DFT results

indium tin fluoride In2SnF4 [I4/mmm, tetragonal] / DFT-LDA / average volume per atom 17.2 Å3/atom
ZrNi2Cu [I4/mmm] / r2SCAN meta-GGA / electronic density of states near the Fermi level (within about 0.2 eV) 0.402 states/eV per atom / ⟨vF⟩ 4.603 10⁵ m/s / direction-averaged ωp 4.444 eV / in-plane Drude plasma frequency 4.452 eV / unscreened plasma frequency along c 4.430 eV / ρ0λ averaged over transport directions 13.18 10⁻¹⁶ Ω m²
hafnium zirconium carbide Hf2ZrC3 [I4/mmm, tetragonal] / r2SCAN meta-GGA / basal-plane ρe-ph at 300 K 16.45 micro-ohm cm / ρph(300 K) along c 15.71 micro-ohm cm / λep 0.194 / electron mean free path (EMFP) at 300 K 21.70 nm
InAgSeTe [I212121, orthorhombic] / r²SCAN0 / average volume per atom 30.7 Å3/atom